Ni at the (11-23)[1-100] symmetric tilt grain boundary in hcp Ru, substituting for Ru 0.6 Å from the boundary plane, one solute atom per 0.83 nm² by r2SCAN (remark: this method missed its lab check) → segregation energy from a substitutional site in bulk Ru (negative if bound) -0.34 eV
Al-segregated Ru(0001)/3C-SiC(111) coincidence interface, Si-terminated, solute replacing Ru, d = 1.2 Å from the interface plane, solute density 1/0.76 nm⁻², coincidence cell 4:3, twist 30°, ε(SiC) = 1.4%, 1.4% by r2SCAN (remark: not checked against measurements; an idealized interface, with no sites tried inside the SiC) → segregation energy from a substitutional site in bulk Ru (negative if bound) -0.23 eV
interfacial Pd in the Ru(0001)/N-TiN(111) coincidence interface (N-terminated TiN), solute replacing Ru, d = 0.8 Å from the interface plane, solute density 1/1.01 nm⁻², coincidence cell 16:13, twist 13.9°, ε(TiN) = 0.3%, 0.3% by r2SCAN (remark: not checked against measurements; an idealized interface, with no sites tried inside the TiN) → segregation energy from a substitutional site in bulk Ru (negative if bound) -0.36 eV